Simulation summary

formula, system, method, remark, free-surface segregation energy from a substitutional site in bulk Mo (negative if bound) (solute at its most stable site on either fracture surface) [eV]
calcium at the Σ3 (110) twist boundary in body-centered cubic molybdenum, Γ = 1/0.84 atoms/nm², DFT-r2SCAN, not checked against measurements, -3.91